We ran GGA-PBE on tetragonal barium titanium vanadium oxide (Ba2TiVO6) (P4/mmm) and found that its net spin moment is 0.10 Bohr magnetons per atom.
When monoclinic lithium iron sulfide (Li2FeS3) (C2/m) is calculated with HSE, the net spin moment is 0.33 Bohr magnetons per atom.
When orthorhombic Fe-Co-Pd-Cu compound FeCoPdCu (Pmmm) ((001) in-plane biaxial strain of -1.5%) is calculated with GGA-PBE, the net spin moment is 1.22 Bohr magnetons per atom.
We ran GGA-PBEsol on orthorhombic Mn-Co-Ni compound Mn2CoNi5 (Pmmm) and found that its net spin moment is 1.13 Bohr magnetons per atom.
We ran r²SCAN on CuCo7 (P4/mmm) (-1.5% biaxial strain in the (001) plane) and found that its net spin moment is 1.58 Bohr magnetons per atom.
When tetragonal VF2Cl (P4/mmm) ((110) in-plane biaxial strain of +1%) is calculated with GGA-PBE, the net spin moment is 0.50 Bohr magnetons per atom.
We ran DFT-LDA on cubic Fe-Ir compound FeIr3 (Pm-3m) (remark: doubtful) and found that its net spin moment is 0.00 Bohr magnetons per atom.
We ran PBE+U on RbLi2CrO3 (Cmcm) and found that its net spin moment is 0.43 Bohr magnetons per atom.
When orthorhombic Mn-Fe-Pd compound MnFe2Pd3 (Pmmm) (lattice parameters set to MnFe2Ni3 values) is calculated with GGA-PBEsol, the net spin moment is 1.13 Bohr magnetons per atom.
We ran GGA-PBEsol on FeCO3 (R-3c) (on the lattice of CoCO3) and found that its net spin moment is 0.80 Bohr magnetons per atom.
When MgNiV4O8 (Cc) is calculated with r²SCAN, the net spin moment is 0.00 Bohr magnetons per atom.
When orthorhombic sodium vanadium iron fluoride (NaVFeF7) (Cmcm) is calculated with r²SCAN, the net spin moment is 0.00 Bohr magnetons per atom.
When cubic magnesium vanadium nitride (Mg4VN4) (P-43m) is calculated with optB88-vdW, the net spin moment is 0.11 Bohr magnetons per atom.
We ran GGA-PBEsol on a sheet of MnSSe and found that its net spin moment is 0.87 Bohr magnetons per atom.
When orthorhombic Mn-Fe-Pt-Ni compound MnFePtNi (Pmmm) (ε_[001] = -3%, uniaxial) is calculated with GGA-PBEsol, the net spin moment is 0.00 Bohr magnetons per atom.
When trigonal Cr2Nb2C3Si (P3m1) ((0001) in-plane biaxial strain of -0.5%) is calculated with DFT-LDA, the net spin moment is 0.13 Bohr magnetons per atom.